{"compound": "lithium nickel dioxide", "space_group": "Fd-3m, No. 227", "method": "r2SCAN", "magnetic moment [μB per atom]": 0.2}
{"compound": "Gd3CuGeS7", "space_group": "P63", "method": "PBE+U", "magnetic moment [μB per atom]": 1.8}
{"compound": "TiCu", "space_group": "Pmma, No. 51", "method": "LAK", "magnetic moment [μB per atom]": 0.4}
{"compound": "Ru6Rh7Co", "space_group": "P3m1", "method": "optB88-vdW", "magnetic moment [μB per atom]": 0.1}
{"compound": "CsK2Fe2O4", "space_group": "Cmcm, No. 63", "method": "PBE+U", "magnetic moment [μB per atom]": 0.8}
{"compound": "gadolinium oxide bromide", "space_group": "P4/nmm, No. 129", "system": "biaxial ε_∥ = -2%, (001) plane", "method": "LDA", "magnetic moment [μB per atom]": 2.3}
{"compound": "Tl2MnVF7", "space_group": "Imma, No. 74", "method": "r2SCAN", "magnetic moment [μB per atom]": 0.6}
{"compound": "NiZnSiO4", "space_group": "Pnma, No. 62", "method": "PBE+U", "magnetic moment [μB per atom]": 0.0}